Computed values

- NaLiCaBr₄ (Cm, #8): r²SCANh (remark: doubtful: it includes the strain energy of another functional's geometry) energy of mixing from Li2CaBr4 and Na2CaBr4 in the C2/m structure 12.70 meV/atom